DFT results

Crystal, Space group, Functional, Result
Ca3Au9In2, Immm, r²SCAN, product of resistivity and electron mean free path along the least favourable axis 22.7 ×10⁻¹⁶ Ω m²
Y2Rh3PtIn2, P3m1, r²SCAN, product of resistivity and electron mean free path along the least favourable axis 21.0 ×10⁻¹⁶ Ω m²
Lu5Pb3, P63/mcm, r²SCAN, product of resistivity and electron mean free path along the least favourable axis 58.0 ×10⁻¹⁶ Ω m²
CoPtGe4, R-3m, r²SCAN, product of resistivity and electron mean free path along the least favourable axis 20.2 ×10⁻¹⁶ Ω m²
Sr2AuZn, Amm2, r²SCAN, product of resistivity and electron mean free path along the least favourable axis 31.1 ×10⁻¹⁶ Ω m²
La2MgPt3Al4, P-4m2, r²SCAN, product of resistivity and electron mean free path along the least favourable axis 45.0 ×10⁻¹⁶ Ω m²
BaZn3Ge2, C2/m, r²SCAN, product of resistivity and electron mean free path along the least favourable axis 61.2 ×10⁻¹⁶ Ω m²
BaZnGe, P-6m2, r²SCAN, product of resistivity and electron mean free path along the least favourable axis 219 ×10⁻¹⁶ Ω m²
Ca3WN3, P63/m, r²SCAN, product of resistivity and electron mean free path along the least favourable axis 104 ×10⁻¹⁶ Ω m²; spin polarization of the current 93 %
La2Zn3Si6, Cmcm, r²SCAN, product of resistivity and electron mean free path along the least favourable axis 70.9 ×10⁻¹⁶ Ω m²
La2PdAuZn4, Amm2, r²SCAN, product of resistivity and electron mean free path along the least favourable axis 22.7 ×10⁻¹⁶ Ω m²
FeZn2Al, I4/mmm, r²SCAN, product of resistivity and electron mean free path along the least favourable axis 24.5 ×10⁻¹⁶ Ω m²
Y4NiIr2, R-3m, r²SCAN, product of resistivity and electron mean free path along the least favourable axis 17.3 ×10⁻¹⁶ Ω m²
NpCoGe, P-1, r²SCAN, product of resistivity and electron mean free path along the least favourable axis 37.5 ×10⁻¹⁶ Ω m²; spin polarization of the current -31 %
Cu2AlSeS2, Cc, r²SCAN, product of resistivity and electron mean free path along the least favourable axis 35.1 ×10⁻¹⁶ Ω m²
MgRuIn2, Cmcm, r²SCAN, product of resistivity and electron mean free path along the least favourable axis 53.0 ×10⁻¹⁶ Ω m²
PtCrRhO6, P-31c, r²SCAN, product of resistivity and electron mean free path along the least favourable axis 51.3 ×10⁻¹⁶ Ω m²; spin polarization of the current 100 %
Ru2MnGa, P4/mmm, r²SCAN, product of resistivity and electron mean free path along the least favourable axis 119 ×10⁻¹⁶ Ω m²
Y5Co4, C2/m, r²SCAN, product of resistivity and electron mean free path along the least favourable axis 61.7 ×10⁻¹⁶ Ω m²
Sr2ZnTaO6, C2/m, r²SCAN, product of resistivity and electron mean free path along the least favourable axis 34.9 ×10⁻¹⁶ Ω m²; spin polarization of the current -99 %
CaCu2Al3, P6/mmm, r²SCAN, product of resistivity and electron mean free path along the least favourable axis 15.8 ×10⁻¹⁶ Ω m²
Co4PtAl5, P4/mmm, r²SCAN, product of resistivity and electron mean free path along the least favourable axis 17.4 ×10⁻¹⁶ Ω m²
Zr2MnZn, P4/mmm, r²SCAN, product of resistivity and electron mean free path along the least favourable axis 34.5 ×10⁻¹⁶ Ω m²
La2MgIn5, I4/mmm, r²SCAN, product of resistivity and electron mean free path along the least favourable axis 19.4 ×10⁻¹⁶ Ω m²
LaMg4Ni2, P42/mnm, r²SCAN, product of resistivity and electron mean free path along the least favourable axis 24.0 ×10⁻¹⁶ Ω m²
TaCoPd, Cmcm, r²SCAN, product of resistivity and electron mean free path along the least favourable axis 22.2 ×10⁻¹⁶ Ω m²
Ru2ZrAl, P4/mmm, r²SCAN, product of resistivity and electron mean free path along the least favourable axis 12.7 ×10⁻¹⁶ Ω m²
RbAm(NH2)3, C2/c, r²SCAN, product of resistivity and electron mean free path along the least favourable axis 232 ×10⁻¹⁶ Ω m²
Pd3CuAu, C2/c, r²SCAN, product of resistivity and electron mean free path along the least favourable axis 20.2 ×10⁻¹⁶ Ω m²
SmCuSb2, P4/nmm, r²SCAN, product of resistivity and electron mean free path along the least favourable axis 78.9 ×10⁻¹⁶ Ω m²
CaZn3Ga2, C2/m, r²SCAN, product of resistivity and electron mean free path along the least favourable axis 30.3 ×10⁻¹⁶ Ω m²
TaVNi, Amm2, r²SCAN, product of resistivity and electron mean free path along the least favourable axis 26.9 ×10⁻¹⁶ Ω m²